With HSE06, we obtain for an interstitial silicon atom (Siᵢ) in cubic Zn₄SeS₃ in P4̄3m, #215 (atomically ordered alloy) (remark: the guest may have taken a host atom's site) a distance between Si and its nearest neighbor S in the +4 charge state of 2.15 angstrom and a distance between Si and its nearest neighbor S in the -2 charge state of 2.18 angstrom.